compound, symmetry, case, method, net moment [μB per atom]
ErGa, Cmcm, -, PBEsol, 1.3
Ta₂CrS₆, C2/m, "atomically thin sheet, 1-layer slab", r²SCAN+D3(BJ), 0.3